Simulation summary

- (101) surface of α-cristobalite SiO2 with 4.9 Q³ silanols/nm², band of the Si-O stretch of OH bonded to Hf and Si (one mode per cell) at the reacting site after the step Hf-O-H* + ZrCl4 → Hf-O-ZrCl3* + HCl (earlier: HfCl4 binds at O-H and loses Cl as HCl, then H2O replaces the grafted group's Cl with OH, releasing HCl (three times)), supercell cross-section 1.6 nm²: rev-vdW-DF2 (remark: such values missed their lab check in r2SCAN+rVV10; the product may have lower forms; less sure, as it couples to atoms that were held) ω_harm 787 1/cm